Calculated properties

chromium sulfide CrS2, freestanding sheet by PBEsol => theoretical energy gap 0.97 eV
niobium tin sulfide Nb2SnS in No. 44 by PW91 => electronic DOS in a window of about ±0.2 eV centered on the Fermi energy 0.421 states/eV per atom, ⟨vF⟩ 3.407 10⁵ m/s
calcium titanium manganese oxide Ca2TiMnO6 in No. 123 by SevenNet-l3i5 (machine-learned potential) (remark: not the ground state) => elastic constant C44 85.47 GPa
WO2Cl in No. 123, under biaxial strain of +0.8% in the (001) plane by LDA (remark: doubtful: the k-mesh, or the interpolation on it, may be too coarse) => c lattice constant 4.756 angstrom, shortest Cl–neighbor distance in the first coordination shell 2.378 angstrom, longest Cl bond length in the first coordination shell 2.378 angstrom, out-of-plane strain ε⊥ for the (001) orientation -0.263 %